First-principles data

Formula	Symmetry	Case	Theory	γ_surf [J/m^2]
FeB-type TiSi	-	(001) surface, 9.9 Å film	r2SCAN meta-GGA	2.57
LiAlO2	P41212	(001) surface, 7.9 Å film	DFT (PBE)	1.59